First-principles data

Fe2Pd6Au (Fmmm), neutral Pd vacancy (next to 2 Au, 2 Fe and 8 Pd), 27-atom cell by DFT-PBEsol -> density of states within about 0.4 eV of the Fermi energy 0.823 states/eV per atom, spin polarisation of the electronic states near the Fermi level -45.10 %, net spin magnetization integrated over the cell 24.81 μ_B, largest local spin magnetic moment μ_spin 3.240 μ_B
hexagonal intermetallic Zr3Ir2AuAl3 (P-62m) by PET-MAD-S 1.6 (machine-learned potential) (remark: without LO-TO splitting) -> highest-frequency Γ mode without LO–TO splitting 319 cm-1
orthorhombic Zr3SiN (Cmcm) by DFT-PBEsol -> density of states within about 0.2 eV of the Fermi energy 0.460 states/eV per atom, Hill-averaged shear modulus GH 101.4 GPa, isotropic Young's modulus in the Voigt–Reuss–Hill (VRH) scheme 254.6 GPa, Poisson's ratio νH in the Hill approximation 0.256, polycrystalline longitudinal elastic wave velocity vl 6.906 km s⁻¹, speed of sound (shear waves, polycrystal) 3.958 km s⁻¹
trigonal barium copper oxide BaCuO2 (P3121), neutral interstitial He atom, relative to the pure elements, supercell of 36 atoms by DFT (r2SCAN) -> energy of formation 0.54 eV
BaZrAs2O8 (C2/m) by MACE-MPA-0 (machine-learned potential) -> volume 17.0 Å3/atom
hexagonal yttrium silicide Y5Si3 (P63/mcm), Zn at the Si position, site fraction 1/12 by r2SCAN+SOC -> density of states within about 0.4 eV of the Fermi energy 0.623 states/eV per atom
monoclinic ZrS2I2 (C2/m), neutral antisite Zr on the S sublattice (site 1 of 2), relative to the pure elements, supercell of 30 atoms by rVV10 -> energy of formation 1.30 eV
La4BiAs2Te (P2/m), neutral As vacancy (site 1 of 2), 32-atom cell, from the pure elements by PET-OMAD-S (machine-learned potential) -> energy of formation 2.91 eV